Calculated properties

## MgO (Fm-3m), Ga on Mg's site next to a vacancy of O, charge 0, spin 1/2, about C4v symmetry, nucleus: Mg with 5 O at 2.06 to 2.11 Å, 4.03 Å from the atom with the most spin
DD-PBE0 on HSE06 geometries results
remark: the isotropic part lacks core polarization
²⁵Mg isotropic hyperfine coupling constant: -43.1 MHz
axial component b of the ²⁵Mg hyperfine tensor (A_∥ = A_iso + 2b): -2.55 MHz